Calculated properties

| formula | case | method | OH adsorption energy (HSE06+D4) [eV] |
|---|---|---|---|
| wadeite-type Rb2TiSi3O9 (10-10) surface | slab: large | the study of adsorption in HSE06+D4 (starting from r²SCAN's structures) | 1.40 |